Calculated properties

Calculations on W2Si (No. 129) with vdW-DF-cx yield a ρ of 14.99 g/cm^3, a decomposition energy (negative if stable) of 14 meV/atom and a total density of states (TDOS) at EF of 0.24 per eV per atom.
With r2SCAN+rVV10, we obtain for a (1 0 0)-oriented cation-ordered orthorhombic ZnTiN2 surface a specific surface energy of 1.94 J/m².